Computed values

* elemental ruthenium, (0001) slab, 10.7 Å thick film: DFT-PBEsol DOS within ~0.2 eV of E$_F$ 1.165 states/eV per atom
* iron rhodium, (110) surface slab, approximately 10 Å thick, with Al on the outermost Fe sites: DFT (LDA) DOS within ~0.2 eV of E$_F$ 0.834 states/eV per atom, spin polarization ratio near the Fermi energy -46.35 %, largest atomic spin magnetic moment 3.177 μ_B
* Zr$_2$Ti$_2$CrN$_5$ [Immm, No. 71], (010) slab, 6.5 Å thick film: DFT-PBEsol DOS within ~0.2 eV of E$_F$ 0.401 states/eV per atom, spin polarization ratio near the Fermi energy 14.64 %, largest atomic spin magnetic moment 2.528 μ_B
* cerium monosulfide, (110) surface slab, thickness ≈ 10 Å: DFT-r2SCAN (remark: doubtful) DOS within ~0.2 eV of E$_F$ 2.636 states/eV per atom
* NbSe2 [P63/mmc]: DFT-PBEsol DOS within ~0.2 eV of E$_F$ 0.833 states/eV per atom
* CoPtNi [P4/nmm, No. 129], (100) slab, 3.9 Å thick film: DFT-PBEsol (remark: doubtful) DOS within ~0.2 eV of E$_F$ 1.406 states/eV per atom, spin polarization ratio near the Fermi energy -59.05 %, largest atomic spin magnetic moment 1.939 μ_B
* NbW$_2$SiGe$_5$ [Cm, No. 8]: DFT (LDA) DOS within ~0.2 eV of E$_F$ 0.316 states/eV per atom
* CsCl-type LiAg, (110) slab, 6.7 Å thick film: DFT-PBEsol DOS within ~0.2 eV of E$_F$ 0.296 states/eV per atom
* BaCuSbF [P4/nmm, No. 129], (100) slab, 4.5 Å thick film: DFT-PBE DOS within ~0.2 eV of E$_F$ 0.353 states/eV per atom
* AgSe [F-43m], (110) surface, 10.5 Å film: revPBE+D3(BJ) DOS within ~0.2 eV of E$_F$ 0.941 states/eV per atom
* Zr$_2$Se$_3$Te [Cm, No. 8], freestanding sheet, 2L: DFT-r2SCAN (remark: doubtful) DOS within ~0.2 eV of E$_F$ 0.079 states/eV per atom
* Ir2Ni, (0001) film, about 13 Å thick ({111} on the underlying cubic axes): DFT-PBEsol DOS within ~0.2 eV of E$_F$ 1.448 states/eV per atom, spin polarization ratio near the Fermi energy -14.02 %, largest atomic spin magnetic moment 0.441 μ_B
* vanadium oxymonochloride [Pmmn, No. 59]: PBE+D3(BJ) DOS within ~0.2 eV of E$_F$ 0.751 states/eV per atom, spin polarization ratio near the Fermi energy 100 %, largest atomic spin magnetic moment 1.877 μ_B [expt.: ordered moment = 1.48 μB (orthorhombic, for V, 4 K)]
* bcc vanadium metal, (110) slab, 8.5 Å thick film: DFT-PBE DOS within ~0.2 eV of E$_F$ 1.627 states/eV per atom
* cubic zirconium(III) nitride: DFT-PBEsol DOS within ~0.2 eV of E$_F$ 0.327 states/eV per atom, Fermi-surface average of v$_F$ 10.31 10⁵ m/s
* WMoN$_2$ [Imm2, No. 44], (100) slab, 7.2 Å thick film: DFT (LDA) DOS within ~0.2 eV of E$_F$ 0.649 states/eV per atom
* Ru2PtNi [Cm]: DFT (LDA) DOS within ~0.2 eV of E$_F$ 1.134 states/eV per atom, Fermi-surface average of v$_F$ 3.493 10⁵ m/s
* titanium digermanide, (010) surface slab, approximately 11 Å thick, with Al on the outermost Ge sites: DFT-PBEsol DOS within ~0.2 eV of E$_F$ 0.706 states/eV per atom
* Ti$_2$Nb$_3$CN$_4$ [Immm, No. 71]: DFT-PBEsol DOS within ~0.2 eV of E$_F$ 0.422 states/eV per atom
* PdNiSi$_2$ [Pmm2, No. 25], (110) slab, 9.1 Å thick film: DFT-r2SCAN DOS within ~0.2 eV of E$_F$ 0.240 states/eV per atom
* HfPtGe$_2$ [Pmn2$_1$, No. 31]: DFT-PBEsol DOS within ~0.2 eV of E$_F$ 0.387 states/eV per atom
* 1T-vanadium(IV) telluride, freestanding sheet, 2L: DFT (LDA) DOS within ~0.2 eV of E$_F$ 0.826 states/eV per atom, largest atomic spin magnetic moment 0.000 μ_B
* MgCd, (110) surface slab, thickness ≈ 8 Å: DFT-PBEsol DOS within ~0.2 eV of E$_F$ 0.377 states/eV per atom
* TiWCN [P3m1, No. 156], (11$\bar{2}$0) slab, 8.6 Å thick film: DFT-PBEsol DOS within ~0.2 eV of E$_F$ 0.669 states/eV per atom